DFT-LDA predicts that Mo₃TaS₈ (P-6m2, #187) has a density of states N(E) averaged over approximately EF ± 0.4 eV of 0.177 states/eV per atom.
DFT (PBEsol) gives VTaSe₅ (P2/m, #10) a density of states N(E) averaged over approximately EF ± 0.4 eV of 0.553 states/eV per atom, a spin polarization near the Fermi level of 19.09 % and a maximum local spin moment of 0.676 μ_B.
DFT (PBEsol) gives Ga₄ZnCdO₈ (F-43m, #216) (+2.4% strain along [110], no Poisson relaxation) an elastic strain energy of 4.966 meV per atom and a uniaxial normal stress (compression negative) of 6.362 GPa.
DFT (PBE) gives FeMn2SnO6 (R3) (remark: not the ground state) a density of 5.690 g/cm³, an average nearest-neighbor distance of 2.004 Å, a cell length a of 5.259 Å, a unit cell dimension c of 13.91 Å and a ⟨dNN⟩ (Fe site, 6-fold coordination) of 2.099 Å.
r2SCAN meta-GGA predicts that KLaHf2S6 (P4/mmm) has a hole effective mass (harmonic mean over directions) of 0.720 m_e.
r2SCAN meta-GGA gives ZrHfS₄ (P-4m2, #115) a formation energy from the elements of -1.6 eV atom⁻¹.
MACE-MPA-0 (machine-learned potential) gives Ga₂AsSb (P3m1, #156) a min. optical phonon freq. at Γ (imag. as negative) of 51.05 cm⁻¹.
DFT (PBEsol) predicts that CdAgHf₂ (P4mm, #99) (biaxially strained by +1.5% in the (001) plane) has a density of states N(E) averaged over approximately EF ± 0.2 eV of 0.328 states/eV per atom, a mean Fermi velocity ⟨vF⟩ of 5.312 10⁵ m/s, an elastic strain energy of 2.314 meV per atom and an average in-plane normal stress (+ tensile, − compressive) of 1.409 GPa.